First-principles data

Formula; Symmetry; System; Method; Bulk modulus [GPa]; measured
InO2ScSe; P2/m; -; MACE-MPA-0 (machine-learned potential); 75; -
B6Cr2Y; Immm; -; SevenNet-l3i5 (machine-learned potential); 225; -
inverse perovskite CInSc3; -; -; PBE; 98; -
hafnium nitride (HfN); Fm-3m; on the lattice of InN; PBE; 152; unstrained HfN (Fm-3m): bulk modulus 260 GPa
Nb3P4Ta; Pmm2; -; MACE-MPA-0 (machine-learned potential); 208; -
HfN3NbZr; I4mm; -; PET-MAD-S 1.6 (machine-learned potential); 225; -
TaNbSe5; Imma; -; MACE-MPA-0 (machine-learned potential); 48; -
Cl5Mg4P; P-62m; -; PBE; 33; -
CsCl-type CuSc; -; -; rev-vdW-DF2; 94; -
titanium orthosilicate (TiSiO4); P-421m; -; SevenNet-0 (machine-learned potential); 244; -
HgS2Zn; P3m1; -; Stillinger-Weber (force field); 87; -
B2 AgZn; -; -; PBEsol; 114; -